Calculated properties

Q: What does DFT (LDA) give for Al₂GaIn₂N₅ (I-4m2) (remark: doubtful)?
A: The direction-averaged optical dielectric constant is 6.467 and the isotropically averaged refractive index n(λ → ∞) is 2.543.

Q: What does MACE-MPA-0 (machine-learned potential) give for In₂Zn₂MgSe₆ (P1) (under biaxial strain of -2% in the (100) plane)?
A: The minimum optical phonon frequency ω_min at the Γ point (imaginary modes negative) is 45.07 cm^-1.